First-principles data

| formula | symmetry | theory | result |
|---|---|---|---|
| Ti2NbAl | I4/mmm, #139 | r2SCAN meta-GGA | bulk modulus 132 GPa |
| Ca3SbN | Cmcm | r2SCAN meta-GGA | largest atomic moment 0.07 μB; magnetisation 0.05 T; size of the spin polarisation at Fermi level 78 % |